Computed values

* monoclinic La2AcNpO8 in C2/c, element: Np: harmonic phonons in HSE06 (as a correction to r2SCAN's) HSE06 rms displacement of Np along one axis at 0 K 0.0252 Å, HSE06 rms displacement of Np along one axis at 298 K 0.061 Å